[PBEsol ΔSCF on r2SCAN+rVV10 geometries] α-cristobalite SiO2(101) slab with single (Q3) silanols at a coverage of 4.9 nm⁻², C atom (in C2H5Cl3Ta; bonded to 3 H and C) of the adsorbed product of the step O-TaCl4* + BEt3 → O-TaEtCl3* + BEt2Cl (earlier: TaCl5 binds at O-H and loses Cl as HCl), coverage 0.61 per nm² (remark: its lab check passed, but had no case like this; the product may have lower forms): C 1s BE (vs. E_vac of the adsorbate-free surface, one-point calibration to experiment) = 290.29 eV